Calculated properties

[r2SCAN] non-crystalline InGaZnO4, O atom (bonded to 3 In and 1 Zn; 3.63 Å from the defect) at an O vacancy (charge +2; the missing O was bonded to 1 Ga and 3 Zn; nearest metals Zn at 2.1 Å, Zn at 2.6 Å, Zn at 2.7 Å, Ga at 2.9 Å and In at 3.5 Å) (remark: such values missed their lab check; a learned potential made the glass): electric quadrupole coupling constant C_Q of the O-17 nucleus = -3.26 MHz, EFG asymmetry parameter η = 0.68